Calculated properties

r2SCAN on HSE06 geometries predicts that the H interstitial next to Ti substituting for Al in aluminum nitride (charge -1, spin 1/2, about Cs symmetry, nucleus: N with 3 Al at 1.85 to 1.87 Å and 1 Ti at 2.09 Å, 2.09 Å from the atom with the most spin) (remark: in a test radical the isotropic part was over 25% off the all-electron value) has an isotropic ¹⁴N hfcc of -1.10 MHz and a dipolar hyperfine coupling T of ¹⁴N (A∥ = A_iso + 2T) of 0.98 MHz.